| compound | symmetry | case | method | result | expt. |
|---|---|---|---|---|---|
| Pb2Se2VO8Cl | P21 | +2.25% shear strain between [010] and [100] | RPBE | average electron effective mass 1.88 m_0 | - |
| ordered In₀.₂Ga₀.₈N | R3m | - | PET-OMat-S (machine-learned potential) | V/N 13 A^3/atom | - |
| ordered CuAl₀.₅Ga₀.₅O₂ | P3̄m1 | - | DFT-PBEsol | stiffness matrix element C33 538.9 GPa; stiffness matrix element C44 33.46 GPa; ν_H 0.322; polycrystalline P-wave velocity 6.839 km s⁻¹; polycrystalline transverse sound velocity 3.506 km s⁻¹; elastic Debye temperature θ_D 535.0 K | - |
| cuprite cuprous oxide | - | -1.5% (001) biaxial strain | PBE0 | computed minimum direct band gap 2.839 eV | unstrained Cu2O (Pn-3m): band gap 2.17 eV (300 K, direct) |
| alpha-GeTe | R3m | at 1.5 GPa | PBEsol0 | computed minimum direct band gap 1.178 eV | - |
| Ba2ZnReO6 | Fm-3m | - | DFT (r2SCAN) | V/N 13 A^3/atom | - |
| BaO₆PbTi₂ | P4/mmm | - | r2SCAN+rVV10 | heat of formation -3.0 eV atom⁻¹ | - |
| ordered Ba₀.₅Sr₀.₅ZrO₃ | P4/mmm | - | HSE06@PBE | computed electronic band gap 5.2 eV | - |